* thermal ALD of RuAl on Al-terminated RuAl(100) from Ru(chd)(CO)3, then Al(CH3)3, doses: 10 Pa for 2 s then 100 Pa for 10 s, with 5 s purges, chd: 1,3-cyclohexadiene: a mean-field microkinetic model on RPBE//rev-vdW-DF2 (worse than guessing on published processes) (remark: this model missed its lab check; growth from the precursor alone may be false; the model has no sink for the precursor's carbon, so any that stays limits growth; no growth of RuAl; that may be false, as this functional puts deposition too far uphill) net areal density of Al atoms added per cycle at 100 °C 0.00 atoms/nm², net areal density of Ru atoms added per cycle at 100 °C 0.00 atoms/nm²
* reaction Mo((CH3)3CN)2(CH3NCH2)(N(CH3)2)* → Mo((CH3)3CN)2(N(CH3)2)* + CH3NCH2* on Si-terminated tetragonal MoSi2(112): RPBE//rev-vdW-DF2 intrinsic activation energy of the surface step, from the adsorbed reactant 0.61 eV
* melt-quenched amorphous InGaZnO4 (quench rate 270 K/ps), O atom (bonded to 1 In, 2 Ga and 1 Zn; 2.96 Å from the defect) at interstitial H (charge -1; as H on metal; nearest metals Zn at 1.7 Å, In at 1.9 Å, Zn at 2.6 Å, Ga at 2.8 Å and Ga at 3.0 Å): LAK on r2SCAN geometries (remark: such values missed their lab check; a learned potential made the glass; usually not the lowest form at this charge) ¹⁷O NMR quadrupolar coupling parameter C_Q 2.40 MHz
* SiH3F_ads → SiH3_ads + F_ads on silicon-terminated CoSi2(111): optB88-vdW//rev-vdW-DF2 (remark: the same calculation in rev-vdW-DF2 missed its lab check) intrinsic activation energy of the surface step, from the adsorbed reactant 0.85 eV, transition-state energy relative to the gas-phase reactant 0.55 eV